At the r²SCAN level, Ti6Fe5Ir (Cmmm) shows a distance between the nearest titanium and iron atoms of 2.55 Å and a distance between the nearest titanium and iridium atoms of 2.62 Å.
At the r²SCAN+rVV10 level, EuAcS2 (P4/mmm) shows a distance between the nearest actinium and sulfur atoms of 2.99 Å and a distance between the nearest europium and sulfur atoms of 2.99 Å.
At the r²SCAN level, Sc3Ni2Si4 (C2/m) shows a distance between the nearest nickel and silicon atoms of 2.26 Å and a distance between the nearest scandium and silicon atoms of 2.74 Å.
According to r²SCAN+U, Zn2Mn9O13 (P-1) has a distance between the nearest manganese and oxygen atoms of 1.90 Å and a distance between the nearest zinc and oxygen atoms of 1.98 Å.
According to r²SCAN, Pd4Au3Sn2 (C2/m) has a closest Au–Au contact distance of 2.74 Å, a distance between the nearest palladium and tin atoms of 2.77 Å and a distance between the nearest palladium and gold atoms of 2.79 Å.
At the r²SCAN level, Na2YPuO4 (P2/m) shows a distance between the nearest yttrium and oxygen atoms of 2.30 Å, a distance between the nearest plutonium and oxygen atoms of 2.36 Å and a distance between the nearest sodium and oxygen atoms of 2.51 Å.
According to r²SCAN, RbLi2BN2 (I4/mmm) has a distance between the nearest boron and nitrogen atoms of 1.34 Å, a distance between the nearest lithium and nitrogen atoms of 2.23 Å and a distance between the nearest rubidium and boron atoms of 2.87 Å.
At the r²SCAN+rVV10 level, C2H5N3NaO4PS (P-1) shows a distance between the nearest oxygen and hydrogen atoms of 0.97 Å, a distance between the nearest nitrogen and hydrogen atoms of 1.03 Å, a distance between the nearest carbon and oxygen atoms of 1.24 Å, a distance between the nearest phosphorus and oxygen atoms of 1.51 Å, a distance between the nearest phosphorus and sulfur atoms of 1.94 Å and a distance between the nearest sodium and oxygen atoms of 2.31 Å.